Calculated properties

HSE06 hybrid DFT run on Mo4SeS3Te4, sheet (remark: doubtful: it includes the strain energy of another functional's geometry) finished: mixing enthalpy ΔH_mix with respect to MoSeTe and MoSTe in the same 2D structure = -1.629 meV atom⁻¹
Stillinger-Weber (force field) run on Mo3Se2STe3, sheet (remark: doubtful: the cell and its end members may not have kept one structure) finished: mixing enthalpy ΔH_mix with respect to MoSeTe and MoSTe in the same 2D structure = 0.029 meV atom⁻¹
WC run on Mo2SeSTe2, sheet (remark: doubtful: it includes the strain energy of another functional's geometry) finished: mixing enthalpy ΔH_mix with respect to MoSeTe and MoSTe in the same 2D structure = -2.802 meV atom⁻¹